First-principles data

| Crystal | Space group | System | Theory | Remark | Result |
|---|---|---|---|---|---|
| In2NAs | P3m1, trigonal | - | LDA | - | volume 20.9 Å³/atom |
| cobalt aluminide | R-3m, rhombohedral | - | rSCAN | - | density of states within about 0.4 eV of the Fermi level 0.455 states/eV per atom |
| AgIn2SnBi | P3m1 | - | OFR2 | - | volume 26.8 Å³/atom |
| ZrSe2Br2 | C2/m | -3.6% biaxial strain in the (001) plane | r2SCAN+D3(BJ) | without LO-TO splitting | highest zone-center phonon 328 cm-1 |
| LaYV2O8 | I-4 | -2% biaxial strain in the (100) plane | r2SCAN | - | lowest optical phonon at the zone centre (negative if imaginary) 115.6 cm⁻¹; mean electronic relative permittivity 4.618; long-wavelength refractive index (mean over directions) 2.149 |
| Ba2CdB2O6 | C2/m, monoclinic | uniaxially strained by +1% along [010] | PBEsol | - | energy relative to the unstrained cell 0.665 meV/atom; uniaxial stress, positive in tension 1.593 GPa |
| TiMoS4 | R3m, rhombohedral | uniaxially strained by -1.6% along [1-100] | rVV10 | without LO-TO splitting | highest zone-center phonon 426 cm-1 |
| Ag2GeS3 | Cc, monoclinic | (010) biaxial strain, ε = -0.5% | HSE06 | - | lowest optical phonon at the zone centre (negative if imaginary) 25.22 cm⁻¹ |
| Sc4YN5 | I4/m, tetragonal | - | PET-OMAD-S (machine-learned potential) | - | bulk modulus 190 GPa |
| YZnPO | R-3m, rhombohedral | +6.75% shear, axes [1-100] and [11-20] | HSE06 | without LO-TO splitting | highest zone-center phonon 477 cm-1 |
| Al2HfO5 | C2/c | - | SevenNet-0 (machine-learned potential) | without LO-TO splitting | highest zone-center phonon 763 cm-1 |
| ordered In0.5Al0.5Sb | R3m, rhombohedral | uniaxially strained by +1.6% along [11-20], zero transverse strain | HSE06 | - | lowest optical phonon at the zone centre (negative if imaginary) 33.18 cm⁻¹ |
| NaCuHgSnSSe3 | P1, triclinic | - | HSE06 | - | calculated smallest direct gap 0.884 eV |
| Ba3Sr3P3ICl2 | Cm, monoclinic | (001) biaxial strain, ε = -3.6% | HSE12 | without LO-TO splitting | highest zone-center phonon 266 cm-1 |
| Ti2ZrS5Se | P3m1, trigonal | - | r2SCAN+rVV10 | - | lattice constant a 3.528 Å; lattice constant c 17.51 Å; density 3.750 g/cm³; mean distance to the nearest neighbour 2.485 Å |
| GeAs4STe6 | P-3m1, trigonal | - | rVV10 | - | lowest optical phonon at the zone centre (negative if imaginary) -57.56 cm⁻¹ |
| TiTaCuC | R3m, rhombohedral | - | PBEsol | - | bulk modulus 174 GPa |
| Ca2SSe | R-3m | +1.5% biaxial strain in the (0001) plane, other dimensions held | PET-OMAD-S (machine-learned potential) | - | energy relative to the unstrained cell 4.098 meV/atom; mean in-plane stress, positive in tension 1.791 GPa |
| ordered Cd0.25Zn0.75S | R3m, rhombohedral | at 1.5 GPa | r2SCAN | - | lattice constant a 3.852 Å; lattice constant c 38.34 Å; density 4.416 g/cm³; mean distance to the nearest neighbour 2.340 Å; shortest distance from S to its first shell of neighbours 2.307 Å; longest distance from S to its first shell of neighbours 2.509 Å |
| TiAuIn2 | P4/mmm, tetragonal | - | vdW-DF-cx | without LO-TO splitting | highest zone-center phonon 226 cm-1 |
| Be4Se3O | Amm2, orthorhombic | - | r2SCAN-L | - | hole mass (harmonic mean over directions) 0.446 m_e |
| V3CrB2 | Fmm2 | - | PBEsol | - | density of states within about 0.4 eV of the Fermi level 0.651 states/eV per atom; highest zone-centre vibration of the computed cell 658.8 cm⁻¹ |
| Y4Se3SCl4 | Fmm2, orthorhombic | - | rVV10 | - | lowest optical phonon at the zone centre (negative if imaginary) 58.71 cm⁻¹ |
| HfZrMoIr | P4mm | - | MACE-MPA-0 (machine-learned potential) | - | volume 18.1 Å³/atom |
| NbMo5 | Cmmm, orthorhombic | - | PBEsol | - | density of states within about 0.2 eV of the Fermi level 0.531 states/eV per atom; shear modulus (Hill average) 118.2 GPa; Young's modulus (Hill average) 308.4 GPa; Poisson's ratio (Hill average) 0.305; longitudinal speed of sound in a polycrystal 6.448 km/s; transverse speed of sound in a polycrystal 3.415 km/s |
| CaRh2GaGe | I4mm | - | SG4 | - | formation energy -0.76 eV/atom |
| Hg2Zn4TeSSe4 | C2, monoclinic | +2.4% shear, axes [100] and [010] | PBEsol | - | lowest optical phonon at the zone centre (negative if imaginary) 23.16 cm⁻¹ |
| InAl4Sb4As | R3m | - | PBEsol | - | shear modulus (Hill average) 27.02 GPa; Young's modulus (Hill average) 69.35 GPa; elastic constant C11 92.62 GPa; elastic constant C12 36.45 GPa; elastic constant C13 29.60 GPa; elastic constant C33 103.5 GPa |
| Ag2AuAsSe4 | I-4, tetragonal | - | HSE06 | - | volume 26.2 Å³/atom |
| HfNi5 | Cmmm, orthorhombic | (100) biaxial strain, ε = -1.5% | r2SCAN | - | calculated band gap 0.00 eV |
| ZrZnSn | P63/mmc | - | MACE-MPA-0 (machine-learned potential) | doubtful: it relaxed to a cell whose proportions differ from the given one's by over 8%; without LO-TO splitting | highest zone-center phonon 225 cm-1 |
| ordered Zn0.25Hg0.75S | Amm2, orthorhombic | fixed ZnHg3Se4 cell | r2SCAN | without LO-TO splitting | highest zone-center phonon 255 cm-1 |